Relaxed structures from a DFT study of MeNH2 adsorbed on bare monoclinic HfO2(-111)

They can include metastable forms and reference structures, such as a clean host or a free molecule. Learned potentials proposed many of the starting structures, and made any amorphous part.

A slab (CH5Hf36NO72), relaxed in r2SCAN+rVV10 with the first 36 atoms held:
115
Lattice="11.8704 0 0 -4.9449 11.0328 0 0 0 26" pbc="T T F"
O 7.925 3.174 5
O 2.319 6.852 5
O -3.286 10.529 5
O 10.59 0.415 5.448
O 4.985 4.093 5.448
O -0.62 7.771 5.448
O 4.385 0.5 5.553
O -1.22 4.177 5.553
O 5.045 7.855 5.553
O 8.164 0.628 5.949
Hf 9.442 2.306 5.904
O 2.559 4.306 5.949
Hf 3.837 5.984 5.904
O -3.046 7.983 5.949
Hf -1.768 9.662 5.904
O 1.771 1.988 6.135
O 8.036 5.665 6.135
O 2.431 9.343 6.135
Hf 3.791 2.556 6.16
Hf -1.815 6.234 6.16
Hf 4.451 9.911 6.16
Hf 6.25 0.095 6.445
Hf 0.579 0.316 6.425
Hf 0.645 3.773 6.445
Hf 6.844 3.994 6.425
Hf 6.91 7.45 6.445
Hf 1.239 7.671 6.425
O 5.826 2.099 6.943
O 0.221 5.776 6.943
O 6.486 9.454 6.943
O -0.571 2.208 7.154
O 5.695 5.886 7.154
O 0.089 9.564 7.154
O 8.513 3.061 7.492
O 2.908 6.738 7.492
O -2.697 10.416 7.492
O 3.733 2.901 8.132
O -1.868 6.569 8.132
O 4.402 10.255 8.129
O 6.634 0.18 8.496
O 1.037 3.858 8.5
O 7.299 7.537 8.496
O 0.229 0.265 8.736
O 6.492 3.946 8.732
O 0.883 7.615 8.735
Hf 5.472 2.034 9.046
Hf -0.114 5.696 9.032
Hf 6.148 9.378 9.032
O 4.21 0.427 9.19
O -1.39 4.109 9.19
O 4.87 7.79 9.179
Hf -0.28 2.245 9.274
Hf 5.976 5.919 9.272
Hf 0.373 9.598 9.268
Hf 8.542 3.54 9.495
Hf 2.932 7.221 9.494
Hf -2.671 10.895 9.501
O 9.651 1.671 9.583
O 4.041 5.357 9.592
O -1.569 9.025 9.58
Hf 8.372 0.078 9.731
Hf -2.837 7.433 9.74
Hf 2.79 3.745 9.77
O 8.022 5.517 10.049
O 2.419 9.2 10.031
O 1.76 1.84 10.057
O 7.231 1.918 10.26
O 1.617 5.591 10.282
O -3.993 9.272 10.281
O -1.095 6.554 10.649
O 5.173 10.227 10.648
O 4.507 2.869 10.652
O -0.251 2.74 11.284
O 6.014 6.449 11.274
O 0.399 10.078 11.278
O 8.845 3.575 11.614
O 3.208 7.277 11.608
O -2.389 10.924 11.619
O 8.03 0.005 11.822
O -3.183 7.361 11.836
O 2.444 3.688 11.877
Hf 1.412 1.788 12.349
Hf 7.602 2.009 12.3
Hf 7.669 5.461 12.323
Hf 1.985 5.706 12.326
Hf 2.064 9.151 12.339
Hf -3.607 9.364 12.33
O 6.484 3.795 12.507
O 0.21 0.12 12.619
Hf -1.155 6.904 12.616
O 0.862 7.484 12.629
Hf 5.12 10.586 12.614
Hf 4.457 3.224 12.717
O 5.698 1.473 12.826
Hf -1.191 3.478 12.868
O 0.078 5.164 12.86
Hf 5.052 7.167 12.853
O 6.362 8.834 12.882
Hf -0.535 10.832 12.863
O 9.463 1.605 13.225
O 3.815 5.373 13.249
O -1.746 8.96 13.23
O -2.359 5.366 13.333
O 3.922 9.051 13.326
O 3.256 1.649 13.353
O 0.322 2.599 13.779
O 6.529 6.205 13.782
O 0.984 9.965 13.776
H 5.546 4.561 14.807
N 5.098 3.647 14.935
H 6.961 2.711 15.164
H 4.255 3.817 15.477
H 5.587 1.733 15.681
C 5.995 2.743 15.671
H 6.171 3.078 16.695

A slab (CH5Hf36NO72), relaxed in r2SCAN+rVV10 with the first 36 atoms held:
115
Lattice="11.8704 0 0 -4.9449 11.0328 0 0 0 26" pbc="T T F"
O 7.925 3.174 5
O 2.319 6.852 5
O -3.286 10.529 5
O 10.59 0.415 5.448
O 4.985 4.093 5.448
O -0.62 7.771 5.448
O 4.385 0.5 5.553
O -1.22 4.177 5.553
O 5.045 7.855 5.553
O 8.164 0.628 5.949
Hf 9.442 2.306 5.904
O 2.559 4.306 5.949
Hf 3.837 5.984 5.904
O -3.046 7.983 5.949
Hf -1.768 9.662 5.904
O 1.771 1.988 6.135
O 8.036 5.665 6.135
O 2.431 9.343 6.135
Hf 3.791 2.556 6.16
Hf -1.815 6.234 6.16
Hf 4.451 9.911 6.16
Hf 6.25 0.095 6.445
Hf 0.579 0.316 6.425
Hf 0.645 3.773 6.445
Hf 6.844 3.994 6.425
Hf 6.91 7.45 6.445
Hf 1.239 7.671 6.425
O 5.826 2.099 6.943
O 0.221 5.776 6.943
O 6.486 9.454 6.943
O -0.571 2.208 7.154
O 5.695 5.886 7.154
O 0.089 9.564 7.154
O 8.513 3.061 7.492
O 2.908 6.738 7.492
O -2.697 10.416 7.492
O 3.733 2.893 8.133
O -1.876 6.561 8.124
O 4.393 10.232 8.135
O 6.637 0.173 8.5
O 1.029 3.845 8.496
O 7.29 7.539 8.494
O 0.23 0.262 8.731
O 6.493 3.938 8.732
O 0.887 7.62 8.726
Hf 5.482 2.025 9.03
Hf -0.108 5.699 9.037
Hf 6.141 9.373 9.034
O 4.22 0.431 9.213
O -1.379 4.104 9.242
O 4.874 7.782 9.23
Hf -0.286 2.229 9.273
Hf 5.983 5.914 9.271
Hf 0.373 9.589 9.274
O 9.631 1.662 9.547
Hf 8.54 3.532 9.495
Hf 2.923 7.192 9.513
Hf -2.671 10.896 9.496
O 4.047 5.344 9.575
O -1.577 9.04 9.559
Hf 8.37 0.069 9.746
Hf -2.841 7.439 9.729
Hf 2.758 3.769 9.755
O 8.036 5.512 10.038
O 1.768 1.843 10.058
O 2.422 9.175 10.061
O 7.22 1.913 10.28
O 1.621 5.594 10.264
O -3.991 9.279 10.281
O 4.518 2.892 10.639
O -1.089 6.625 10.6
O 5.191 10.258 10.649
O -0.299 2.573 11.3
O 6.024 6.381 11.28
O 0.385 10.027 11.297
O 8.827 3.558 11.618
O -2.399 10.933 11.625
O 3.191 7.217 11.662
O -3.173 7.352 11.827
O 3.083 11.015 11.835
O 2.422 3.676 11.852
Hf 1.418 1.767 12.349
Hf 7.611 1.986 12.331
Hf -3.6 9.361 12.335
Hf 7.68 5.453 12.354
Hf 1.999 5.661 12.435
Hf 2.065 9.11 12.356
O -0.005 5.104 12.538
Hf 4.483 3.21 12.603
Hf -1.151 6.878 12.572
Hf 5.126 10.566 12.622
O 0.233 0.108 12.737
O 6.506 3.772 12.656
O 0.86 7.438 12.712
O 5.699 1.451 12.821
Hf -1.209 3.46 12.829
O 6.353 8.819 12.803
Hf 5.089 7.133 12.855
Hf -0.531 10.808 12.88
O 9.466 1.583 13.238
O 3.985 5.235 13.182
O -1.747 8.965 13.231
O 3.271 1.681 13.345
O 3.931 9.028 13.333
O -2.338 5.356 13.353
O 0.365 2.698 13.786
O 6.613 6.288 13.778
O 0.989 9.945 13.788
H 1.344 4.186 14.608
N 1.675 5.161 14.698
H 2.587 5.135 15.145
H -0.291 5.752 15.139
C 0.716 5.911 15.53
H 0.942 6.977 15.495
H 0.72 5.571 16.567

A slab (CH5Hf36NO72), relaxed in r2SCAN+rVV10 with the first 36 atoms held:
115
Lattice="11.8704 0 0 -4.9449 11.0328 0 0 0 26" pbc="T T F"
O 7.925 3.174 5
O 2.319 6.852 5
O -3.286 10.529 5
O 10.59 0.415 5.448
O 4.985 4.093 5.448
O -0.62 7.771 5.448
O 4.385 0.5 5.553
O -1.22 4.177 5.553
O 5.045 7.855 5.553
O 8.164 0.628 5.949
Hf 9.442 2.306 5.904
O 2.559 4.306 5.949
Hf 3.837 5.984 5.904
O -3.046 7.983 5.949
Hf -1.768 9.662 5.904
O 1.771 1.988 6.135
O 8.036 5.665 6.135
O 2.431 9.343 6.135
Hf 3.791 2.556 6.16
Hf -1.815 6.234 6.16
Hf 4.451 9.911 6.16
Hf 6.25 0.095 6.445
Hf 0.579 0.316 6.425
Hf 0.645 3.773 6.445
Hf 6.844 3.994 6.425
Hf 6.91 7.45 6.445
Hf 1.239 7.671 6.425
O 5.826 2.099 6.943
O 0.221 5.776 6.943
O 6.486 9.454 6.943
O -0.571 2.208 7.154
O 5.695 5.886 7.154
O 0.089 9.564 7.154
O 8.513 3.061 7.492
O 2.908 6.738 7.492
O -2.697 10.416 7.492
O 3.733 2.901 8.132
O -1.868 6.57 8.132
O 4.403 10.255 8.129
O 6.634 0.18 8.496
O 1.038 3.858 8.5
O 7.299 7.537 8.496
O 0.229 0.265 8.736
O 6.492 3.946 8.732
O 0.883 7.616 8.735
Hf 5.473 2.034 9.046
Hf -0.113 5.696 9.032
Hf 6.148 9.379 9.032
O 4.21 0.427 9.189
O -1.39 4.109 9.19
O 4.87 7.79 9.178
Hf -0.28 2.245 9.274
Hf 5.976 5.919 9.272
Hf 0.374 9.598 9.268
Hf 8.542 3.54 9.495
Hf 2.933 7.221 9.494
Hf -2.671 10.896 9.501
O 9.651 1.671 9.583
O 4.042 5.357 9.592
O -1.569 9.025 9.58
Hf 8.372 0.078 9.73
Hf -2.837 7.434 9.74
Hf 2.79 3.745 9.77
O 8.022 5.517 10.049
O 2.419 9.2 10.031
O 1.761 1.84 10.057
O 7.232 1.918 10.26
O 1.617 5.591 10.282
O -3.993 9.272 10.281
O -1.095 6.554 10.649
O 5.174 10.227 10.648
O 4.507 2.869 10.652
O -0.251 2.741 11.283
O 6.015 6.451 11.273
O 0.399 10.079 11.278
O 8.845 3.576 11.614
O 3.208 7.277 11.608
O -2.388 10.924 11.619
O 8.03 0.006 11.822
O -3.183 7.362 11.835
O 2.444 3.688 11.877
Hf 1.412 1.788 12.349
Hf 7.602 2.009 12.3
Hf 7.669 5.462 12.322
Hf 1.986 5.707 12.326
Hf 2.064 9.152 12.339
Hf -3.607 9.364 12.33
O 6.483 3.797 12.501
O 0.21 0.121 12.618
Hf -1.155 6.904 12.616
O 0.862 7.484 12.629
Hf 5.121 10.586 12.614
Hf 4.457 3.225 12.717
O 5.698 1.474 12.826
Hf -1.191 3.479 12.868
O 0.078 5.164 12.86
Hf 5.053 7.168 12.853
O 6.363 8.834 12.883
Hf -0.534 10.833 12.863
O 9.463 1.605 13.225
O 3.816 5.373 13.249
O -1.745 8.961 13.23
O -2.359 5.367 13.333
O 3.922 9.051 13.325
O 3.256 1.649 13.353
O 0.322 2.599 13.779
O 6.528 6.205 13.781
O 0.984 9.966 13.776
H 5.537 4.574 14.803
N 5.111 3.649 14.932
H 7.005 2.774 15.138
H 4.272 3.796 15.487
H 5.668 1.744 15.653
C 6.041 2.766 15.652
H 6.214 3.096 16.679
